{"compound": "half-Heusler ZrPdPb", "space_group": "F-43m, #216", "method": "r2SCAN+rVV10", "density [g/cm³]": 10.19, "energy above competing phases [meV/atom]": -89, "cohesive energy [eV/atom]": 5.14}
{"compound": "WS2 grown at 1100 °C (anion share 0.8) with Ta at a doping level of 10^20.65 cm⁻³", "method": "HSE06 defect energies with mass action", "remark": "an upper limit", "log10 of the compensating charge per cm³": 12}
{"compound": "TlBaOBr", "space_group": "P2_1/m, #11", "method": "r2SCAN+rVV10", "net magnetic moment [μB/atom]": 0.00}
{"compound": "Al3Hf (L12, Hf richness 0.2)", "method": "VASP (PBEsol)", "share of {100} facets [%]": 27.5, "share of the leading facets [%]": 52.8, "mean work function [eV]": 4.28, "mean surface stress [N/m]": 2.89}
{"compound": "CsSb4O6Cl", "space_group": "P6/mmm, #191", "method": "optB86b-vdW", "net magnetic moment [μB/atom]": 0.00}
{"compound": "CrB-type VB(111) surface", "method": "r2SCAN+rVV10", "surface energy [J/m2]": 3.83}
{"compound": "KNi2As2", "space_group": "I4/mmm, #139", "method": "PBE", "density [g/cm³]": 4.93, "cohesive energy [eV/atom]": 3.65, "states at Fermi level [per eV per atom]": 0.60}
{"compound": "KLuS2", "space_group": "R-3m, #166", "method": "HSE06", "computed least direct gap [eV]": 4.21}
{"compound": "Hg2PCl2", "space_group": "P2_1/c, #14", "method": "r2SCAN", "formation energy [eV/atom]": -0.59}
{"compound": "RaPdZn", "space_group": "P63/mmc", "method": "r2SCAN", "volume [Å³/atom]": 28.1}
{"compound": "LaNiGe(11-22) surface", "space_group": "P-6m2, #187", "system": "non-spin-polarized", "method": "r2SCAN", "surface energy [J/m2]": 1.12}
{"compound": "Pd3SnH", "space_group": "Pm-3m, #221", "method": "r2SCAN+rVV10", "volume [Å³/atom]": 13.2}
{"compound": "UAl3Si", "space_group": "Cmmm", "method": "r2SCAN", "formation energy [eV/atom]": -0.21}
{"compound": "LiPt", "space_group": "P6_3/mmc, #194", "method": "PBE", "density [g/cm³]": 12.05, "energy above competing phases [meV/atom]": -123, "cohesive energy [eV/atom]": 4.19, "states at Fermi level [per eV per atom]": 0.30}
{"compound": "CaSiF6", "space_group": "R-3, #148", "method": "PBEsol, at the ground state's structure", "estimated depth of Ce³⁺'s 5d level below the conduction band [eV]": 2.21}
{"compound": "CsHf3H4Te2", "space_group": "P4/mmm, #123", "method": "r2SCAN+rVV10", "volume [Å³/atom]": 17.1}
{"compound": "TlBF4(001) surface", "space_group": "Pnma, #62", "method": "band alignment in G0W0 (on r2SCAN's bands)", "ionisation energy by G0W0 [eV]": 10.35, "electron affinity by G0W0 at the most stable face [eV]": 1.00}
{"compound": "Y2O2(SeO3)", "space_group": "Pnma", "method": "r2SCAN+rVV10", "formation energy [eV/atom]": -2.83}
{"compound": "Na3OBr", "space_group": "Pm-3m, #221", "method": "r2SCAN", "volume [Å³/atom]": 18.7}
{"compound": "Li2Ni2O3", "space_group": "R-3m", "method": "r2SCAN", "density [g/cm³]": 5.03, "energy above competing phases [meV/atom]": 29, "cohesive energy [eV/atom]": 4.50}
{"compound": "YAgSi(11-21) surface", "space_group": "P-62m, #189", "method": "RPBE", "barrier to splitting gaseous NH3 in RPBE [eV]": 0.10, "barrier to splitting adsorbed NH3 in RPBE [eV]": 1.03, "transition-state energy for splitting NH3 in RPBE [eV]": 0.10, "adsorption energy of whole NH3 in RPBE [eV]": -0.93, "energy of NH3's fragments side by side in RPBE [eV]": -0.75}
{"compound": "BaIrF6", "space_group": "R-3", "method": "r2SCAN", "remark": "the magnetic order is undecided", "largest atomic moment [μB]": 0.51, "magnetisation [T]": 0.10, "lead of parallel spins over the best other order [meV per magnetic atom]": 0.0}
{"compound": "MoS2 grown at 1100 °C (anion share 0.85) with Nb at a doping level of 10^20.67 cm⁻³", "method": "VASP (PBEsol)", "log10 of the holes per cm³": 20.67, "supersaturation [eV]": -0.248}
{"compound": "BaMg4Si3(102) surface", "space_group": "P4/mmm, #123", "method": "r2SCAN", "adsorption energy of whole H2 in r2SCAN [eV]": -0.07}